Simulation summary

formula; case; theory; remark; quadrupole coupling C_Q of ¹¹⁵In [MHz]; field-gradient asymmetry η
amorphous InGaZnO4 generated with a cooling rate of 270 K/ps; "In atom (bonded to 5 O; to 6 O without the defect; 2.73 Å from the defect) at an O vacancy (charge 0; the missing O was bonded to 2 In, 1 Ga and 1 Zn; nearest metals Zn at 1.8 Å, In at 1.9 Å, In at 2.7 Å, Ga at 3.3 Å and Ga at 3.5 Å)"; r²SCAN; "such values missed their lab check, which had only other elements; a learned potential made the glass; includes a lasting rearrangement of the glass"; -142; 0.81